First-principles data

DFT-HSE06 predicts that a vanadium atom occupying a Nb lattice site in rhombohedral LiNbO3 (R3c) has a dNN(V–O) at q = +4 of 1.64 Å, an off-center displacement of V (charge state +4) of 0.70 Å, a dNN(V–O) at q = +3 of 1.66 Å, an off-center displacement of V (charge state +3) of 0.49 Å, a dNN(V–O) at q = +2 of 1.66 Å and an off-center displacement of V (charge state +2) of 0.37 Å.